First-principles data

| Compound | Space group | System | Method | Density of states within about 0.4 eV of the Fermi level [states/eV per atom] |
|---|---|---|---|---|
| TaTi4C5 | I4/m | Si on the C site (SiC) (next to 2 Ta and 4 Ti), 1 out of 15 | HSE06 | 0.168 |